Ga3≡N• dangling bond near the Al₂SiO₅/GaN(0001) interface, N-polar GaN(000-1) in contact with Al₂SiO₅, site in GaN 1.2 Å from interface 2, electron chemical potential at the GaN VBM, H₂ molecules as reservoir | DFT-HSE06 (remark: one site in one model; not checked against measurements) | formation energy from the H-passivated site (charge +1) 1.78 eV | formation energy from the H-passivated site (charge 0) 2.59 eV | formation energy from the H-passivated site (charge -1) 4.24 eV
amorphous SiO₂ with 4.1 OH/nm², reaction O-H* + MoF6 → O-MoF5* + HF at a full inhibitor layer of butylphosphonic acid (bound by BuPO3H2 + OH* → PC4H10O3* + H2O; 3.4 per nm²), 1.45 nm² supercell, gas pressure 10 Pa | transition-state theory on r2SCAN+rVV10 (remark: not checked against measurements; one patch of a glass that a learned potential made; the slab has a lower form; with estimated vibrations) | log10 of the prefactor of the reaction from the adsorbed state in s⁻¹ (400 °C) 13.2 | log10 of the rate constant of the reaction from the adsorbed state in s⁻¹ (400 °C) -7.3
SiGe (F-43m) with Sb on 6.25% of the Si sites (1.5×10²¹ cm⁻³), ordered alloy, periodic array of neutral dopants, at the undoped r2SCAN lattice, no spin-orbit coupling | TASK on r2SCAN geometries (remark: not checked against measurements) | shift of the valence band edge on doping (aligned at the host's cores) -0.082 eV | spectral weight kept by the valence band edge 98 % | share of the valence band edge on Sb 5.4 % | shift of the conduction band edge on doping (aligned at the host's cores) -0.139 eV | spectral weight kept by the conduction band edge 97 % | share of the conduction band edge on Sb 8.3 %
gaseous ReO(OMe), name: methoxooxorhenium | binary-encounter-Bethe (BEB) theory on Hartree-Fock orbitals with an ωB97M-V threshold (remark: not checked against measurements; Hartree-Fock's electronic state may differ from DFT's) | peak total electron-impact ionization cross section 10.3 Å² | electron energy at the peak of the ionization cross section 84 eV